Computed values

(101) surface of α-cristobalite SiO<sub>2</sub> with a single-silanol density of 4.9 nm⁻², etch step (*O)3Si(CH3) + HCl(g) → (*O)2SiCl(CH3) + *OH (HCl breaking the Si-O back bond), simulation cell of 1.63 nm² by transition-state theory on HSE06-D3(BJ)//r2SCAN+rVV10 with a ωB97M-V cluster correction (remark: r2SCAN+rVV10 missed its lab check on barriers) → log10 of the forward rate per vacant site (s⁻¹) from the gas at a reactant partial pressure of 1 Torr and 25 °C -22.5, log10 of the forward rate per vacant site (s⁻¹) from the gas at a reactant partial pressure of 1 Torr and 250 °C -11.9, log10 of the forward rate per vacant site (s⁻¹) from the gas at a reactant partial pressure of 1 Torr and 600 °C -6.2, log₁₀[k(25 °C)/s⁻¹] for reaction from the adsorbed complex -19.8, log₁₀[k(250 °C)/s⁻¹] for reaction from the adsorbed complex -6.3, log₁₀[k(600 °C)/s⁻¹] for reaction from the adsorbed complex 0.9
H-terminated Si(111) (one H per surface Si atom), reaction Si-H* + BCl3 → Si-BCl2* + HCl (ligand exchange on a hydrogen-ended surface), in-plane supercell area of 1.15 nm² by transition-state theory on HSE06-D3(BJ)//r2SCAN+rVV10 (remark: not checked against measurements) → log10 of the gas-surface reaction rate per available site (s⁻¹) at a reactant partial pressure of 1 Torr and 100 °C -14.9, log10 of the gas-surface reaction rate per available site (s⁻¹) at a reactant partial pressure of 1 Torr and 200 °C -11.4, log10 of the gas-surface reaction rate per available site (s⁻¹) at a reactant partial pressure of 1 Torr and 300 °C -9.0, log10 of the gas-surface reaction rate per available site (s⁻¹) at a reactant partial pressure of 1 Torr and 400 °C -7.3, log10(k<sub>f</sub>/s⁻¹) at 100 °C starting from the adsorbed pre-reaction complex -8.2, log10(k<sub>f</sub>/s⁻¹) at 200 °C starting from the adsorbed pre-reaction complex -3.9
Si(001)-(2×1):H surface, apart from the reacting sites, reaction Si2H6(g) → SiH3* + SiH3* (dissociative adsorption) at neighbouring atoms of two dimers in one row (bare Ge and bare Ge), A = 2.36 nm² per surface cell by transition-state theory on rev-vdW-DF2//r2SCAN+rVV10 (remark: r2SCAN+rVV10 missed its lab check on barriers) → log10 of the rate in s⁻¹ per unoccupied site for gas-phase reactant at 1 Torr crossing the barrier at 400 °C 2.6, log10 of the rate in s⁻¹ per unoccupied site for gas-phase reactant at 1 Torr crossing the barrier at 600 °C 2.4, log10 of the rate in s⁻¹ per unoccupied site for gas-phase reactant at 1 Torr crossing the barrier at 800 °C 2.3, log10 of the rate in s⁻¹ per unoccupied site for gas-phase reactant at 1 Torr crossing the barrier at 1000 °C 2.3, lg(k/s⁻¹), adsorbed state → TS, at 400 °C 9.6, lg(k/s⁻¹), adsorbed state → TS, at 600 °C 10.0
clean (001)-oriented Si<sub>0.25</sub>Ge<sub>0.75</sub> surface with a 2×1 surface unit cell, reaction SiH3CH3(g) → SiH2CH3* + H* (dissociative adsorption) at the two atoms of one dimer (bare Si and bare Si), A = 2.51 nm² per surface cell by transition-state theory on rev-vdW-DF2//r2SCAN+rVV10 (remark: r2SCAN+rVV10 missed its lab check on barriers; one random arrangement of the alloy) → log10 of the rate in s⁻¹ per unoccupied site for gas-phase reactant at 1 Torr crossing the barrier at 300 °C 2.1, log10 of the rate in s⁻¹ per unoccupied site for gas-phase reactant at 1 Torr crossing the barrier at 400 °C 2.0, log10 of the rate in s⁻¹ per unoccupied site for gas-phase reactant at 1 Torr crossing the barrier at 500 °C 2.0, lg(k/s⁻¹), adsorbed state → TS, at 300 °C 9.2, lg(k/s⁻¹), adsorbed state → TS, at 400 °C 9.7, lg(k/s⁻¹), adsorbed state → TS, at 500 °C 10.0
Ge(100)-(2×1) surface with every surface dimer terminated by one Cl per atom, etch step H(g) → H (on its neighbour Ge), with the surface's Ge-Ge parted (the first reaction of H• near the Ge-Ge back bond of (*Ge)2GeCl2; once the site has reacted with 1 Cl2), surface area of 1.28 nm² per cell by transition-state theory on HSE06-D3(BJ)//r2SCAN+rVV10 (remark: this method missed its lab check on barriers; a lower path may exist; another bond may react more easily; includes the strain of a crowded layer; semilocal DFT tends to lower or remove radicals' barriers; the saddle may be that of another motion) → base-10 logarithm of the forward rate per unoccupied site in s⁻¹, from the gas at 1 Torr, 25 °C 4.6, base-10 logarithm of the forward rate per unoccupied site in s⁻¹, from the gas at 1 Torr, 250 °C 4.9, base-10 logarithm of the forward rate per unoccupied site in s⁻¹, from the gas at 1 Torr, 600 °C 5.1
GaN(0001), with OH on three in four of the top Ga atoms and H2O on the rest, reaction O-H* + MoO2Cl2 → O-MoO2Cl* + HCl (first ligand exchange), A = 1.05 nm² per surface cell by transition-state theory on rev-vdW-DF2//r2SCAN+rVV10 (remark: r2SCAN+rVV10 missed its lab check on barriers; a higher saddle may lie on the way; a lower path may exist; other bonds change too; the polar slab has an unscreened field) → log10 of the rate in s⁻¹ per unoccupied site for gas-phase reactant at 1 Torr crossing the barrier at 100 °C -8.1, log10 of the rate in s⁻¹ per unoccupied site for gas-phase reactant at 1 Torr crossing the barrier at 200 °C -6.5, log10 of the rate in s⁻¹ per unoccupied site for gas-phase reactant at 1 Torr crossing the barrier at 300 °C -5.4, log10 of the rate in s⁻¹ per unoccupied site for gas-phase reactant at 1 Torr crossing the barrier at 400 °C -4.6, lg(k/s⁻¹), adsorbed state → TS, at 100 °C -6.4, lg(k/s⁻¹), adsorbed state → TS, at 200 °C -2.2
otherwise bare InP(001)-(2×4) with surface heterodimers, reaction AsH3(g) + Cl* → AsH2* + HCl(g) (exchange with a surface group; the molecule's H atom bonds to the surface group's Cl atom, and the rest of the molecule stays on the surface) at a surface In atom, P-H at a neighbouring site, 2.77 nm² periodic surface cell by transition-state theory on HSE06-D3(BJ)//r2SCAN+rVV10 (remark: not checked against measurements; the barrier may be largely the molecule's release from another site; the products lie above the transition state) → log10 of the rate in s⁻¹ per unoccupied site for gas-phase reactant at 1 Torr crossing the barrier at 400 °C 0.6, log10 of the rate in s⁻¹ per unoccupied site for gas-phase reactant at 1 Torr crossing the barrier at 550 °C 0.9, log10 of the rate in s⁻¹ per unoccupied site for gas-phase reactant at 1 Torr crossing the barrier at 700 °C 1.2, lg(k/s⁻¹), adsorbed state → TS, at 400 °C 5.8, lg(k/s⁻¹), adsorbed state → TS, at 550 °C 6.8, lg(k/s⁻¹), adsorbed state → TS, at 700 °C 7.5
diamond(111), with one H on each top C atom, reaction C-H* + HfCl4 → C-HfCl3* + HCl (ligand exchange on a hydrogen-ended surface), A = 0.88 nm² per surface cell by transition-state theory on RPBE//r2SCAN+rVV10 (remark: not checked against measurements) → log10 of the rate in s⁻¹ per unoccupied site for gas-phase reactant at 1 Torr crossing the barrier at 100 °C -62.0, log10 of the rate in s⁻¹ per unoccupied site for gas-phase reactant at 1 Torr crossing the barrier at 200 °C -48.7, log10 of the rate in s⁻¹ per unoccupied site for gas-phase reactant at 1 Torr crossing the barrier at 300 °C -40.1, log10 of the rate in s⁻¹ per unoccupied site for gas-phase reactant at 1 Torr crossing the barrier at 400 °C -33.9